Calculated properties

| formula | system | functional | remark | net Bader charge per unit area of the F [e/nm²] |
|---|---|---|---|---|
| C54 TiSi2(001)/F/C54 TiSi2(001) stack with an interfacial F coverage of 6.8 atoms/nm² | stacking order from bottom to top, parallel close-packed directions, axes chosen so that a < b < c | r²SCAN | an idealized interface; a lower structure may exist | -5.8 |
| the Ir2Si-terminated MnP-type IrSi(101) / 7.3 F atoms per nm² / Ir2Si-terminated MnP-type IrSi(101) junction | listed from the bottom up, close-packed rows parallel, the two leads twinned | r²SCAN | an idealized interface; a lower structure may exist | -6.5 |
| two MnP-type NiSi(010) electrodes joined by 3.5 F atoms per nm² | stacking from bottom to top, close-packed rows parallel | r²SCAN | an idealized interface | -3.3 |
| fcc Ir(001)/Ir(001) interface with 6.8 × 10¹⁴ F atoms/cm² between the two sides | stacking from bottom to top, close-packed rows parallel | r²SCAN | an idealized interface; a lower structure may exist | -4.0 |
| bcc Mo(110) / 7.2 F atoms per nm² / hcp Ru(0001) junction | lower crystal first, 14:15 ratio of surface cells, max. strain 1.4%, 11° between close-packed directions of adjacent crystals | r²SCAN | an idealized interface | -5.2 |
| the Si-terminated fluorite CoSi2(111) / 11.4 F atoms per nm² / Si-terminated fluorite CoSi2(111) junction | listed from the bottom up, close-packed rows parallel, the two leads aligned | r²SCAN | an idealized interface; a lower structure may exist | -10.0 |
| WSi2(110)/F/WSi2(110) contact (C11b leads, 7.1 F atoms/nm²) | stacking from bottom to top, close-packed rows parallel | r²SCAN | an idealized interface; a lower structure may exist | -6.2 |